First-principles data

Task: estimate the MACE-MPA-0 (machine-learned potential) result for BaPbZr₂O₆ [Amm2].
Answer: frequency of the lowest Γ-point optical mode (negative values denote imaginary frequencies) -37.11 cm-1

Task: estimate the PBE+D3(BJ) result for NbPt₃S₆Se₂ [P2/m] (under 6 GPa).
Answer: cell volume per atom 17.0 Å³/atom